Simulation summary

The (010) surface of Ba2HgPSb [P21/m] (11.7 Å film) was studied in TASK, where its electron affinity (EA) equals 2.31 eV. The (100) facet of Rh2InP [Pmmn] (5.3 Å film) was studied in DFT (LDA), where its calculated band gap Eg equals 0.00 eV. An indium-for-magnesium substitution (In_Mg) in MgV2O6 [C2/c] (1 in 4) was studied in DFT (r2SCAN), where its substitution energy E_sub equals 3.24 eV. Pd7GaAs2 [I4/mmm] was studied in DFT (PBEsol), where its elastic tensor component C33 equals 213.6 GPa, its elastic tensor component C44 equals 67.29 GPa, its νH equals 0.355, its longitudinal sound speed in the polycrystalline material equals 4.872 km s⁻¹, its polycrystalline shear wave velocity equals 2.311 km s⁻¹ and its θD^el equals 310.2 K. Within MACE-MPA-0 (machine-learned potential), Fe2Pt2Cu5Ni [Pm] is found to have an atomic volume of 13.0 Å^3/atom. An oxygen-for-phosphorus substitution (O_P) in NiAs-type AlP [P6_3/mmc] (1 in 24) was studied in MACE-MPA-0 (machine-learned potential), where its substitution energy E_sub equals -3.53 eV. An antimony-for-aluminum substitution (Sb_Al) in AgAlS2 [P3m1] (1 in 9) was studied in DFT (PBEsol), where its substitution energy E_sub equals 2.51 eV. Neutral tin on the copper site (Sn_Cu) (site 2 of 6) in NiCu11Sn4 [Pmm2] (32-atom cell, from the pure elements) was studied in AM05 (remark: doubtful: it includes the strain energy of another functional's geometry), where its energy of formation equals 1.21 eV. A neutral La vacancy (next to 4 La and 12 Pd) in La3Pd8Cu [Cm] (36-atom cell, from the pure elements) was studied in r2SCAN+SOC (remark: doubtful: it includes the strain energy of another functional's geometry), where its energy of formation equals 2.57 eV. Within v2-sregTM, the (11-20) facet of TiPt3Si6 [P3m1] (5.7 Å film) is found to have a work function Φ of 4.65 eV. Within PET-OMAD-S (machine-learned potential), the (100) facet of SrPdSi3 [I4mm] (4.3 Å film) is found to have a γ_surf of 0.93 J/m2. Within SevenNet-l3i5 (machine-learned potential), a neutral oxygen monovacancy (V_O) in Zr3TiO [Pm-3m] (35-atom cell, from the pure elements) is found to have an energy of formation of 3.90 eV. Within BEEF-vdW, the (010) facet of Sr2PtZn [P2_1/m] (4.4 Å film) is found to have an average DOS within approximately ±0.2 eV of the Fermi level of 0.235 states/eV per atom. The (100) facet of Fe5Ni7 [C2/m] (10.5 Å film) was studied in WC, where its net spin moment equals 1.54 Bohr magnetons per atom. Within DFT (PBEsol), a cobalt-for-germanium substitution (Co_Ge) in orthorhombic MgGeN2 (1 in 8) is found to have a net spin magnetic moment per cell of 3 μB and a largest local magnetic moment (spin contribution) of 1.840 μB. Sc3Ru2PdIn3 [P-62m] was studied in MS-PBEl, where its calculated band gap Eg equals 0.00 eV. Within PBEsol+SOC, Fe2Co3Ge [P-3m1] is found to have an average DOS within approximately ±0.2 eV of the Fermi level of 0.883 states/eV per atom, a largest local magnetic moment (spin contribution) of 2.726 μB and a largest orbital moment magnitude on any atom of 0.061 μB. Within PET-OMat-S (machine-learned potential), Re3PtFe4 [Fmm2] is found to have an enthalpy of formation of 0.00 eV/atom. Within DFT (r2SCAN), the (110) facet of K3NbSe2Te2 [Fmm2] (8.1 Å film) is found to have a calculated Eg^dir of 1.839 eV. Within TM, a free-standing 2D crystal of ScCl [R-3m] (2 layers) is found to have an average DOS within approximately ±0.2 eV of the Fermi level of 1.736 states/eV per atom. Within PET-OMat-S (machine-learned potential), Ni7As2Te [I4/mmm] is found to have an enthalpy of formation of -0.13 eV/atom. Within PET-MAD-S 1.6 (machine-learned potential), K2TlInAu4I8 [P222] is found to have an atomic volume of 38.7 Å^3/atom. A platinum-for-gold substitution (Pt_Au) (site 4 of 7) in Au13Cu3 [Amm2] (1 in 26) was studied in DFT (r2SCAN), where its average DOS within approximately ±0.4 eV of the Fermi level equals 0.270 states/eV per atom. Within hybrid DFT (HSE06), a (10-11) thin film of Nb6Ni7 (about 8 Å thick, with Ti for the outermost Nb) is found to have a work function Φ of 4.13 eV. Within DFT (r2SCAN), a neutral Mg vacancy in MgCdSTe [I212121] (32-atom cell) is found to have a mean outward displacement of first-shell atoms from the defect site of -0.126 Å and a maximum host-atom displacement Δr_max of 0.272 Å. Within hybrid DFT (HSE06), a neutral O vacancy (site 2 of 7) in Na2Ti6O13 [C2/m] (42-atom cell) (remark: doubtful: the run may have ended in a false, metastable or unconverged electronic or spin state) is found to have a calculated energy gap between occupied and unoccupied states of 0.000 eV. Within r2SCAN+SOC, a gallium-for-gold substitution (Ga_Au) (site 2 of 4) in Au4AgCu2Sn5 [P3m1] (1 in 12) is found to have an average DOS within approximately ±0.4 eV of the Fermi level of 0.366 states/eV per atom. Within DFT (LDA), CoNiInSb [P2_1] (remark: doubtful: it includes the strain energy of another functional's geometry) is found to have an enthalpy of formation of 0.00 eV/atom. A neutral Sr vacancy in Sr2Pd4As3Sb [P-4m2] (30-atom cell, from the pure elements) was studied in DFT (r2SCAN), where its energy of formation equals 3.89 eV. Within DFT (PBEsol), Sn3Cu2Ag [R-3c] is found to have a calculated band gap Eg of 0.00 eV. Within BEEF-vdW, the (10-10) surface of La3IrPd2Sn3 [P-62m] (6.5 Å film) (remark: doubtful: it includes the strain energy of another functional's geometry) is found to have a γ_surf of 1.05 J/m2. Within MACE-MPA-0 (machine-learned potential), Sr6SeTe5 [C2/m] is found to have a GH of 21.85 GPa, an aggregate Young's modulus Y (VRH) of 54.20 GPa, a νH of 0.240, a longitudinal sound speed in the polycrystalline material of 3.697 km s⁻¹, a polycrystalline shear wave velocity of 2.162 km s⁻¹ and a θD^el of 214.6 K.